{"formula": "tetragonal TbCoSi3", "sg": "I4mm", "xc": "DFT-r2SCAN", "elastic constant (C11) [GPa]": 227, "elastic constant (C12) [GPa]": 74.5, "elastic constant (C13) [GPa]": 84.6, "elastic constant (C33) [GPa]": 256, "elastic constant (C44) [GPa]": 82.0, "elastic constant (C66) [GPa]": 73.7}